Calculated properties

formula  symmetry  system  functional  remark  result
corundum-type Ti2O3  R-3c  (0001) surface, 9.3 Å film  DFT (LDA)  -  electronic DOS in a window of about ±0.2 eV centered on the Fermi energy 1.048 states/eV per atom
tin silicide Sn3Si5  P-43m  -  MS2  doubtful: it includes the strain energy of another functional's geometry  enthalpy of mixing ΔH_mix with respect to pure Fd-3m silicon and Fd-3m tin 183.0 meV per atom